{"compound": "single Ta adatom at a type-A step edge (square microfacet) of Ir(111)", "method": "transition-state theory on PBEsol with r²SCAN+rVV10's prefactor", "remark": "the same calculation in r2SCAN+rVV10 missed its lab check on barriers", "on-terrace surface-diffusion hopping rate per path at 25 °C [s⁻¹]": 380, "on-terrace surface-diffusion hopping rate per path at 100 °C [s⁻¹]": 36000, "on-terrace surface-diffusion hopping rate per path at 250 °C [s⁻¹]": 6.4e+06, "on-terrace surface-diffusion hopping rate per path at 400 °C [s⁻¹]": 1.1e+08}
{"compound": "Hf", "space_group": "P6_3/mmc", "system": "substitutional antimony dopant", "method": "optB86b-vdW on r²SCAN geometries", "remark": "not checked against measurements", "solution energy of Sb relative to bulk Sb [eV]": -0.87}